| Formula | Space group | Case | Functional | Remark | Result | measured |
|---|---|---|---|---|---|---|
| GaSc2BN4 | Pm | - | GGA-PBEsol | - | cell volume per atom 10.3 Å^3/atom | - |
| Tl2TaNbO6 | #123 | - | GGA-PBEsol | - | softest optical mode frequency at q = 0 (negative if unstable) -235.8 1/cm | - |
| In3P2As | #8 | -3% biaxial strain in the (001) plane | GFN1-xTB (tight binding) | - | cell volume per atom 26.2 Å^3/atom | - |
| ScLuAl2O6 | #164 | - | HSE | - | computed minimum vertical band gap 5.761 eV | - |
| In3AlPAs3 | #160 | - | DFT-LDA | - | cell volume per atom 25.5 Å^3/atom | - |
| TaSnSe4 | - | sheet | GGA-PBE | - | mean density of states in a window of roughly ±0.2 eV centred on E_F 0.418 states/eV per atom | - |
| MgGeTi2O6 | #146 | -3% biaxial strain in the (11-20) plane | SevenNet-0+D3(BJ) (machine-learned potential) | - | cell volume per atom 10.7 Å^3/atom | - |
| cubic SrTiO3 | Pm-3m | - | WC | - | E_form -3.27 eV per atom | formation enthalpy -1672.4 kJ/mol (298 K) |
| Cd2Br3I | #187 | - | DFT-LDA | - | E_form -0.82 eV per atom | - |
| Li2VNbO6 | R-3 | - | HSE | - | computed minimum vertical band gap 2.487 eV | - |
| NiAs-type ScTe | - | +1% biaxial strain in the (0001) plane | SCAN | doubtful | average Fermi velocity 3.819 10⁵ m/s | - |
| RuMn | #65 | - | GGA-PBE | not the ground state | cell volume per atom 13.5 Å^3/atom | - |